Calculations on La$_{8}$Co$_{2}$Ni (space group Cm, No. 8) with r²SCAN yield a nearest-neighbour bond length d(La–Co) of 2.52 angstrom and a nearest-neighbour bond length d(La–Ni) of 2.64 angstrom.
With r²SCAN, we obtain for LiNdBe$_{2}$H$_{8}$ (space group P$\bar{3}$, No. 147) a nearest-neighbour bond length d(Be–H) of 1.40 angstrom, a nearest-neighbour bond length d(Li–H) of 1.91 angstrom and a nearest-neighbour bond length d(Nd–H) of 2.34 angstrom.